{"formula": "PtRhFe4", "sg": "F-43m", "case": "neutral O_i, 24-atom simulation cell", "xc": "HISS", "remark": "doubtful: the cells may be in different spin or electronic states, so their differences needn't come from the stated change", "density of states N(E) averaged over approximately EF ± 0.4 eV [states/eV per atom]": 0.227, "spin polarisation of the electronic states near the Fermi level [%]": -16.63, "total spin moment per cell [μ_B]": 52.08}
{"formula": "Pt3IrSi4", "sg": "Pm", "case": "Ag_Pt (site 3 of 3), 16.7% Ag-doped", "xc": "PBEsol", "density of states N(E) averaged over approximately EF ± 0.4 eV [states/eV per atom]": 0.236}
{"formula": "Ni3Ru3Mo2", "sg": "P-6m2", "case": "Ag_Ru, on 1 of 9 sublattice sites", "xc": "r2SCAN+rVV10+SOC", "density of states N(E) averaged over approximately EF ± 0.4 eV [states/eV per atom]": 0.795}
{"formula": "InAu2Mg4", "sg": "R-3m", "xc": "PBEsol", "density of states N(E) averaged over approximately EF ± 0.4 eV [states/eV per atom]": 0.326}
{"formula": "Ni3CaSi2", "sg": "P6/mmm", "case": "Zn_Si, on 1 of 12 sublattice sites", "xc": "PBEsol", "density of states N(E) averaged over approximately EF ± 0.4 eV [states/eV per atom]": 0.543}
{"formula": "A15 AlMo3", "xc": "HSE06", "density of states N(E) averaged over approximately EF ± 0.4 eV [states/eV per atom]": 0.372}
{"formula": "Ga2InBaGe", "sg": "C2", "case": "Si_Ge, on 1 of 5 sublattice sites", "xc": "r2SCAN+SOC", "density of states N(E) averaged over approximately EF ± 0.4 eV [states/eV per atom]": 0.304}
{"formula": "Cu3Pt2", "sg": "Pm", "case": "neutral Cu_Pt (site 1 of 4), 30-atom simulation cell", "xc": "vdW-DF-cx", "density of states N(E) averaged over approximately EF ± 0.4 eV [states/eV per atom]": 0.516}
{"formula": "ZrSc2Ba3O9", "sg": "P-3m1", "case": "Mg_Sc, 16.7% Mg-doped", "xc": "PBEsol", "density of states N(E) averaged over approximately EF ± 0.4 eV [states/eV per atom]": 0.868}
{"formula": "TaNb2MoC2", "sg": "P3m1", "case": "Mn substituting for Ta, 1 in 4", "xc": "HSE06", "density of states N(E) averaged over approximately EF ± 0.4 eV [states/eV per atom]": 0.299, "spin polarisation of the electronic states near the Fermi level [%]": 12.05, "total spin moment per cell [μ_B]": 2.809, "highest spin magnetic moment among all atomic sites [μ_B]": 3.677}
{"formula": "HfSc3O", "sg": "Cm", "xc": "PBEsol", "density of states N(E) averaged over approximately EF ± 0.4 eV [states/eV per atom]": 1.026, "shear modulus (VRH average) [GPa]": 53.80, "polycrystalline Young's modulus (Hill) [GPa]": 135.6, "highest Γ-point phonon frequency of the simulation cell [cm^-1]": 472.1, "Poisson's ratio (Hill)": 0.261, "vL (polycrystal) [km/s]": 5.262}
{"formula": "Mo3ZrC2N2", "sg": "C2/m", "case": "neutral Mo_N, 32-atom simulation cell", "xc": "HSE06", "density of states N(E) averaged over approximately EF ± 0.4 eV [states/eV per atom]": 0.225}